Calculated properties

Q: What does PBEsol on r2SCAN geometries give for Ir solute in Al2Pt [Fm-3m] (chemical-potential range limited by precipitation of the pure elements or by vacancies forming spontaneously, without other compounds as competing phases) (remark: the same calculation in r2SCAN missed its lab check)?
A: The Q (V_Al mechanism, equilibrium, Pt-rich, from the most stable site) is 2.39 eV and the equilibrium E_a for Al-vacancy-assisted diffusion from the ground-state site, Al-rich is 7.44 eV.

Task: estimate the optB86b-vdW on r2SCAN geometries result for Y solute in Al2Au [Fm-3m] (chemical-potential range limited by precipitation of the pure elements or by vacancies forming spontaneously, without other compounds as competing phases) (remark: the same calculation in r2SCAN missed its lab check; may not be converged with the cell's size; this route is in doubt).
Answer: Q (V_Al mechanism, equilibrium, Au-rich, from the most stable site) 1.48 eV and equilibrium E_a for Al-vacancy-assisted diffusion from the ground-state site, Al-rich 2.14 eV

Q: What does RPBE on r2SCAN geometries give for Ni solute in Al3Nb [I4/mmm] (chemical-potential range limited by precipitation of the pure elements or by vacancies forming spontaneously, without other compounds as competing phases) (remark: the same calculation in r2SCAN missed its lab check)?
A: The Q (V_Al mechanism, equilibrium, Nb-rich, from the most stable site) is 3.38 eV and the equilibrium E_a for Al-vacancy-assisted diffusion from the ground-state site, Al-rich is 4.67 eV.